Computed values

Crystal  Case  Functional  Remark  Result
surface-fluorinated monoclinic ZrO2(-111) (F coverage: 18.0 atoms/nm²)  ligand transfer F* + CCl4 → Cl* + CFCl3, which hands Cl to a top Zr atom (originally bonded to 5 F and 3 O), 1.33 nm² supercell  ωB97M-V//r2SCAN+rVV10  not checked against measurements; the starting site has a lower form; the surface is metastable, as it has a lower form  reaction energy (from the separated reactants to the separated products, in the surface's lowest form found) 0.18 eV
the reaction Ir(CH2CHCH)* → Ir* + CH2CHCH* on Ir(100)  -  RPBE//rev-vdW-DF2  this method puts whole depositions too far uphill  reaction energy (each species adsorbed separately) 0.08 eV
(2×1)-reconstructed Si(100) carrying one I on every dimer atom  etch step (*Si)2(*SiI)SiI + Br(g) → (*Si)2SiIBr + *SiI• (Br• breaking the Si-Si dimer bond), 1.18 nm² supercell  HSE06-D3(BJ)//r2SCAN+rVV10 with a ωB97M-V cluster correction  not checked against measurements; a ligand bridges two atoms, which the equation doesn't show; includes the strain of a crowded layer; without the halogen atom's spin-orbit coupling  reaction energy (from the separated reactants to the product) 0.34 eV
the reaction CH3C(CH2)O* → CH2C(CH2)O* + H* on Pt(111)  -  rev-vdW-DF2  not checked against measurements  reaction energy (each species adsorbed separately) -0.22 eV
step CH3CH2OH* → CH3CHOH* + H* on hfac-precovered Ru(0001) (1.3 hfac/nm²)  1.59 nm² cell, hfac: hexafluoroacetylacetonate  r2SCAN+rVV10//rev-vdW-DF2  not checked against measurements  reaction energy (each species adsorbed separately) -0.02 eV
SiClF* → SiCl* + F* on Co/Si-terminated CoSi2(110)  -  RPBE//rev-vdW-DF2  not checked against measurements  reaction energy (each species adsorbed separately) -0.28 eV
the reaction CH3NC* → CH3N* + C* on Sc/Si-terminated ScSi(010) (axes c < a < b)  -  r2SCAN+rVV10//rev-vdW-DF2  not checked against measurements  reaction energy (each species adsorbed separately) 0.59 eV
amorphous phase of La2Si2O7  reaction Si-O + HF → Si-F + H-O of one molecule with one Si-O bond, attack on Si with 4 O ligands, at one bond of length 1.63 Å selected for a low TS, leaving O attached to 1 Si and 2 La at 94° and 133° relative to the bond  PBE0-D3(BJ) on r2SCAN+rVV10 geometries  the same calculation in r2SCAN+rVV10 missed its lab check on reaction energies; a learned potential made the glass; other bonds change too; the search is unsure in glasses with a metal; the molecule splits at another bond first; the attacked bond doesn't fully break  reaction energy (from the free gas and the empty glass, negative if favourable) -0.35 eV
CH3OH_ads → CH3O_ads + H_ads on aluminum-terminated Ni2Al3(10-11)  -  optB88-vdW//rev-vdW-DF2  not checked against measurements  reaction energy (each species adsorbed separately) -1.60 eV
H/Ge(100)-(2×1) with H-Ge-Ge-H dimers  etch step (*Ge)2GeCl2 → the surface without it + GeCl2(g) (GeCl2 leaving; once the site has reacted with 1 HCl), cell area 1.28 nm²  RPBE//r2SCAN+rVV10  not checked against measurements  reaction energy (to the adsorbed products, before desorption) 1.11 eV
reaction Ti(CH3)2Cp2* + H* → Ti(CH3)2(Cp)* + CpH* on N/Ti-terminated TiN(100)  -  optB88-vdW//rev-vdW-DF2  this method puts whole depositions too far uphill  reaction energy (each species adsorbed separately) -0.82 eV
elementary step NiCl2(ads) + Si(ads) → NiCl(ads) + SiCl(ads) on Si-terminated NiSi2(111) at a precoverage of 15.6 Si nm⁻²  supercell area of 1.15 nm²  optB88-vdW//rev-vdW-DF2  this method puts whole depositions too far uphill; an adsorbed state may be short-lived; it may split as it lands; the surface itself rearranges  reaction energy (each species adsorbed separately) -0.59 eV